Simulation summary

Au4Ta3 (space group I4/mmm, tetragonal); r2SCAN; N(EF) 0.70 per eV per atom
ScNiSr2PO3 (space group P4/nmm, tetragonal); r2SCAN; N(EF) 0.18 per eV per atom
CoScLuSi2 (space group C2/m, monoclinic); r2SCAN; N(EF) 0.45 per eV per atom
Zn6Nb2Ti (space group P6/mmm, hexagonal); r2SCAN; N(EF) 0.42 per eV per atom
BiSn2Sc6Te3 (space group C2/m, monoclinic); r2SCAN+rVV10; N(EF) 0.25 per eV per atom
Ti3Rh5 (space group Cmmm); r2SCAN; N(EF) 0.50 per eV per atom
SnRuY2Si (space group C2/m, monoclinic); r2SCAN; N(EF) 0.51 per eV per atom
SnZn3Ni4 (space group I4/mmm, tetragonal); r2SCAN; N(EF) 0.58 per eV per atom